Simulation summary

C$_{17}$H$_{22}$B$_{10}$ (P-1, no. 2)
functional: r²SCAN+D3(BJ)-ATM
remark: doubtful
electron effective mass: 5.99 m_e

Tl5Br4I (C2/m)
functional: PBEsol
remark: doubtful
electron effective mass: 0.28 m_e

Mg6S2SeTe3 (P3m1)
functional: PBEsol
electron effective mass: 0.22 m_e

MgZn$_{5}$Se$_{2}$Te$_{4}$ (P3m1, no. 156), +1.2% (0001) biaxial strain
functional: r2SCAN
electron effective mass: 0.15 m_e

PbTa$_{2}$O$_{6}$ (P4/mmm, no. 123)
functional: revTPSS
remark: doubtful
electron effective mass: 0.44 m_e

LiLaNiSi (F-43m)
functional: PBEsol
electron effective mass: 0.66 m_e

Cs$_{2}$MnF$_{6}$ (P-3m1, no. 164), +1% (0001) biaxial strain
functional: LDA
remark: doubtful
electron effective mass: 7.22 m_e

Zr2SnSSe5 (Cm)
functional: SCAN+rVV10
remark: doubtful: the gap is so narrow that the bands may be inverted
electron effective mass: 0.43 m_e

C$_{7}$H$_{8}$S (P2$_{1}$, no. 4)
functional: rVV10
electron effective mass: 1.37 m_e

C9H8BrNO (P-1)
functional: TASK
electron effective mass: 3.12 m_e

BaSb$_{3}$ (P2$_{1}$/c, no. 14)
functional: PBEsol
remark: doubtful: the gap is so narrow that the bands may be inverted
electron effective mass: 0.31 m_e

LuInCl2Br4 (C2)
functional: MGGAC
electron effective mass: 1.09 m_e

BaMg2Hg3O6 (C2/m)
functional: PBEsol
remark: doubtful
electron effective mass: 0.43 m_e

HgCoC$_{4}$N$_{4}$Se$_{4}$ (I-4, no. 82), -1.6% (001) biaxial strain
functional: HSE06
electron effective mass: 3.64 m_e

BaZnO$_{2}$ (P3$_{1}$21, no. 152), uniaxially strained by +1% along [0001]
functional: r2SCAN
electron effective mass: 0.39 m_e

Zr$_{3}$TiO$_{8}$ (P-43m, no. 215), +1.2% (001) biaxial strain
functional: MN15-L
remark: doubtful
electron effective mass: 2.24 m_e

Sb$_{4}$N$_{6}$O (Pnnm, no. 58)
functional: PBEsol
electron effective mass: 0.27 m_e

Mg$_{2}$CdI$_{6}$ (C2/m, no. 12)
functional: rMS-RPBEl
electron effective mass: 1.00 m_e

GeF$_{4}$ (C2/c, no. 15), +1% (010) biaxial strain
functional: GAM
electron effective mass: 0.75 m_e

CaAg$_{2}$SnSe$_{4}$ (I-42m, no. 121), in the CaAg$_{2}$SnS$_{4}$ lattice
functional: HSE06
electron effective mass: 0.21 m_e

NaSrHgBi (F-43m, no. 216), -3% (001) biaxial strain
functional: GLLB-SC
electron effective mass: 0.21 m_e

InTaO$_{4}$ (P1, no. 1)
functional: PBEsol
electron effective mass: 1.37 m_e

CsKIn$_{2}$F$_{6}$ (R3, no. 146)
functional: GLLB-SC
remark: doubtful
electron effective mass: 0.78 m_e

hexagonal LiO (P6$_{3}$/mmc, no. 194), -1.5% (10-10) biaxial strain
functional: HSE06
remark: doubtful: two programs disagree under PBEsol
electron effective mass: 0.87 m_e